According to HSE06 ΔSCF on r2SCAN+rVV10 geometries, a surface Zr atom (bonded to 6 O and H; 1.3 Å below the adsorbate-free surface's top heavy atom) beside intact adsorbed SiH2I2 on hydroxylated m-ZrO₂(-111) slab with 4.5 bridge-bonded OH per nm² of surface (coverage 0.75 per nm²) (remark: its lab check passed, but had no case like this; its calibration, in a metal, may not carry over; at best metastable, as a reacted form is lower; a bond of the surface opens; less sure for a transition metal in a compound) has a Zr 3d5/2 BE (vs. E_vac of the adsorbate-free surface, one-point calibration to experiment) of 186.33 eV. At the r2SCAN ΔSCF on r2SCAN+rVV10 geometries level, a Zr atom (in C6H18N3Zr; bonded to 3 N, and to 2 N of the surface) of the adsorbed product of the step N-H* + Zr(NMe2)4 → N-Zr(NMe2)3* + HNMe2 on NH₂-functionalized α-cristobalite SiO₂(101) (4.9 groups/nm²) (coverage 0.61 per nm²) (remark: its lab check passed, but had no case like this; one of several forms of this termination; the surface is metastable, as it has a lower form; its calibration, in a metal, may not carry over; the product may have lower forms; less sure for a transition metal in a compound) shows a Zr 3d5/2 BE (vs. E_vac of the adsorbate-free surface, one-point calibration to experiment) of 184.71 eV. According to r2SCAN ΔSCF on r2SCAN+rVV10 geometries, a Zr atom (in C4H13N2OZr; bonded to O and 2 N, and to 2 O of the surface) of the adsorbed product of the step O-Zr(NMe2)3* + H2O → O-Zr(NMe2)2(OH)* + HNMe2 (earlier: Zr(NMe2)4 binds at O-H and loses NMe2 as HNMe2) on InGaZnO₄ (amorphous, 6.9 surface OH per nm²) (coverage 0.86 per nm²) (remark: its lab check passed, but had no case like this; one small patch, and a learned potential made the glass; the surface is metastable, as it has a lower form; its calibration, in a metal, may not carry over; the product may have lower forms; less sure for a transition metal in a compound) has a Zr 3d5/2 BE (vs. E_vac of the adsorbate-free surface, one-point calibration to experiment) of 185.91 eV. According to HSE06 ΔSCF on r2SCAN+rVV10 geometries, a Zr atom (bonded to 4 Cl, and to F of the surface) of intact adsorbed ZrCl4 on (0001) face of beta-Si₃N₄ with surface densities of 6.0 nm⁻² F and 6.0 nm⁻² NH (coverage 0.67 per nm²) (remark: its lab check passed, but had no case like this; its calibration, in a metal, may not carry over; less sure, as electrons probably drifted into a level that the hole pulls down; less sure for a transition metal in a compound) has a Zr 3d5/2 BE (vs. E_vac of the adsorbate-free surface, one-point calibration to experiment) of 188.24 eV. According to HSE06 ΔSCF on r2SCAN+rVV10 geometries, a Zr atom (bonded to 3 N and 5 C, and to F of the surface) of intact adsorbed ZrCp(NMe2)3 on HfO₂(-111) (monoclinic, fluorinated, F coverage 18.3 nm⁻²) (coverage 0.76 per nm²) (remark: its lab check passed, but had no case like this; the surface is metastable, as it has a lower form; partly dissociated, with a bond stretched by over 18%; its calibration, in a metal, may not carry over; a bond of the surface opens; less sure for a transition metal in a compound) has a Zr 3d5/2 BE (vs. E_vac of the adsorbate-free surface, one-point calibration to experiment) of 187.44 eV. At the r2SCAN ΔSCF on r2SCAN+rVV10 geometries level, a Zr atom (bonded to 4 Cl, and to 5 Cu of the surface) of intact adsorbed ZrCl4 on bare (100)-oriented copper surface (coverage 0.99 per nm²) (remark: its lab check passed, but had no case like this; its calibration, in a metal, may not carry over; less sure for a transition metal in a compound) shows a Zr 3d5/2 core-level binding energy relative to E_F (calibrated against one experimental peak) of 180.55 eV.